Simulation summary

Mg₄Sc₅Rh [P4/mmm], (110) face, film 9.2 angstroms in thickness
functional: AM05
density of states N(E) averaged over approximately EF ± 0.2 eV: 1.222 states/eV per atom

MnRhCoGa [F4̄3m], (110) face, film 4.1 angstroms in thickness
functional: r2SCAN
density of states N(E) averaged over approximately EF ± 0.2 eV: 0.555 states/eV per atom
DOS spin polarization near EF: -16.96 %
largest atomic spin magnetic moment: 4.210 Bohr magnetons

CaZn2GaSi [I-4m2], (100) surface, 6.0 Å film
functional: mBEEF
remark: doubtful
density of states N(E) averaged over approximately EF ± 0.2 eV: 0.384 states/eV per atom

LaRhPdSbAs [P4/nmm], (100) face, film 17.9 angstroms in thickness
functional: HSE12
density of states N(E) averaged over approximately EF ± 0.2 eV: 0.362 states/eV per atom

SrN [C2/m], (001) face, film 13.3 angstroms in thickness
functional: optB88-vdW
density of states N(E) averaged over approximately EF ± 0.2 eV: 0.635 states/eV per atom

HfRhCoGa [F4̄3m]
functional: MS0
density of states N(E) averaged over approximately EF ± 0.2 eV: 0.281 states/eV per atom
avg. Fermi velocity vF: 4.800 10⁵ m/s
DOS spin polarization near EF: 93.48 %
largest atomic spin magnetic moment: 1.273 Bohr magnetons

PtCoGe [P3m1], (112̄0) face, film 4.0 angstroms in thickness
functional: BEEF-vdW
density of states N(E) averaged over approximately EF ± 0.2 eV: 0.785 states/eV per atom
DOS spin polarization near EF: -36.36 %
largest atomic spin magnetic moment: 1.784 Bohr magnetons

La₂BiTe [R3̄m], (112̄0) face, film 4.6 angstroms in thickness
functional: HSE06
density of states N(E) averaged over approximately EF ± 0.2 eV: 0.619 states/eV per atom

Ta2Mo5 [I4/mmm], (101) surface, 9.4 Å film
functional: SOGGA
density of states N(E) averaged over approximately EF ± 0.2 eV: 1.037 states/eV per atom

Pd₃AuSn [C2/c], (001) face, film 6.9 angstroms in thickness
functional: r2SCAN+SOC
density of states N(E) averaged over approximately EF ± 0.2 eV: 0.469 states/eV per atom

Mg₄CuO₅ [I4/mmm]
functional: PBEsol
density of states N(E) averaged over approximately EF ± 0.2 eV: 0.163 states/eV per atom
DOS spin polarization near EF: -38.26 %
largest atomic spin magnetic moment: 0.476 Bohr magnetons

RhIr₂Te₆ [C2/m]
functional: HSE06
density of states N(E) averaged over approximately EF ± 0.2 eV: 0.184 states/eV per atom

SrPt₂Ge [P6₃/mmc]
functional: v2-sregTM
density of states N(E) averaged over approximately EF ± 0.2 eV: 0.482 states/eV per atom

SrIn₅ [P6/mmm], (101̄0) face, film 4.5 angstroms in thickness
functional: r2SCAN+rVV10
remark: doubtful
density of states N(E) averaged over approximately EF ± 0.2 eV: 0.533 states/eV per atom

SrCuNiP2 [I-4m2], (100) surface, 12.0 Å film
functional: r2SCAN
density of states N(E) averaged over approximately EF ± 0.2 eV: 0.369 states/eV per atom

ordered MgIn₀.₈Al₀.₂ [P4/mmm], (101) face, film 9.4 angstroms in thickness
functional: HSE06
remark: doubtful
density of states N(E) averaged over approximately EF ± 0.2 eV: 0.411 states/eV per atom

V3W2Mo3 [Immm], (100) surface, 4.6 Å film
functional: PBEsol
density of states N(E) averaged over approximately EF ± 0.2 eV: 1.254 states/eV per atom

Mo₃Ru₂Ni [P6̄m2], (112̄0) face, film 8.2 angstroms in thickness
functional: r2SCAN+rVV10
density of states N(E) averaged over approximately EF ± 0.2 eV: 1.013 states/eV per atom

Pd6Cu2Ge [C2/m]
functional: HSE06
density of states N(E) averaged over approximately EF ± 0.2 eV: 0.264 states/eV per atom

VRuRhZn [F-43m], (110) surface, 4.2 Å film
functional: PBEsol
remark: doubtful
density of states N(E) averaged over approximately EF ± 0.2 eV: 0.707 states/eV per atom

MoAlN2 [P3m1], (11-20) surface, 9.0 Å film
functional: MVS
density of states N(E) averaged over approximately EF ± 0.2 eV: 0.296 states/eV per atom

SrPt₂CuSi₂ [P3̄m1], (101̄0) face, film 14.4 angstroms in thickness
functional: HSEsol
density of states N(E) averaged over approximately EF ± 0.2 eV: 0.333 states/eV per atom

Ta4CoAl [P4/mcc], (101) surface, 7.8 Å film
functional: r2SCAN+rVV10
density of states N(E) averaged over approximately EF ± 0.2 eV: 0.926 states/eV per atom

Y₆PdCu₅ [Cmmm], (010) face, film 14.6 angstroms in thickness
functional: PBEsol
density of states N(E) averaged over approximately EF ± 0.2 eV: 0.763 states/eV per atom